Calculated properties

Formula & Space group & Case & Functional & Remark & E_form [eV per atom] & experiment \\
\hline
LaNiSi & I4_1md, tetragonal & - & PBEsol & - & -0.7 & - \\
CsBiTe2 & R3m & - & HSE06 & - & -0.7 & - \\
Pb4BiSbBr2 & P2/m, monoclinic & - & PBEsol & - & -0.4 & - \\
Cd4ZnHgTe6 & P1, triclinic & - & PBEsol & - & -0.3 & - \\
CaMgAuSi2 & I-4m2 & - & PBEsol & - & -0.5 & - \\
Fe2Pd6CuAg & Cm, monoclinic & - & PET-OMat-S (machine-learned potential) & - & -0.1 & - \\
Na2LiMnH6 & P-3m1, trigonal & - & MACE-MPA-0 (machine-learned potential) & - & -0.2 & - \\
Hg2Mg3S4Se & I-4m2, tetragonal & - & HSE06 & - & -1.0 & - \\
CsAcTe2 & P6_3/mmc, hexagonal & - & PBEsol & - & -1.5 & - \\
Ba2Ag2ZnO2Se2 & I4/mmm, tetragonal & - & SevenNet-0+D3(BJ) (machine-learned potential) & - & -1.5 & - \\
Mg4Pd3Au & R-3m, rhombohedral & - & LAK & doubtful: it includes the strain energy of another functional's geometry & -0.6 & - \\
ScV2B6 & P6/mmm, hexagonal & P6/mmm order with 42% unlike pairs & AM05 & - & -0.9 & - \\
In6PAs2Sb3 & Cm, monoclinic & - & vdW-DF-cx & - & -0.1 & - \\
Sc4SbTe3 & P2/c, monoclinic & - & HSE06 & doubtful: it includes the strain energy of another functional's geometry & -1.2 & - \\
Sr2IrGe & R3m & - & HSE06 & - & -0.5 & - \\
NiSb4Te7 & P-3m1, trigonal & - & rev-vdW-DF2 & - & -0.1 & - \\
C8H9BrN2O3 & P-1, triclinic & - & LDA & doubtful: it includes the strain energy of another functional's geometry & -0.5 & - \\
SrAg2SeTe & P3m1, trigonal & - & r2SCAN-L & doubtful: it includes the strain energy of another functional's geometry & -0.9 & - \\
Cd2N & Pbcn, orthorhombic & - & SevenNet-0 (machine-learned potential) & - & 0.5 & - \\
Fe3Co4Si2 & P-3m1, trigonal & - & HSE06 & doubtful & -0.4 & - \\
InGaAlP3 & I4mm, tetragonal & - & r2SCAN-L & - & -0.2 & - \\
Fe2Rh5Pd & I4/mmm, tetragonal & - & BEEF-vdW & - & 0.0 & - \\
CuAgAsO3 & Pc, monoclinic & - & PBEsol & - & -0.7 & - \\
AuI & Cmcm & - & r2SCAN+D3(BJ) & doubtful: it relaxed to a cell whose proportions differ from the given one's by over 8% & -0.2 & AuI (P42/ncm): formation enthalpy = 0.2 kcal/mol (298 K) \\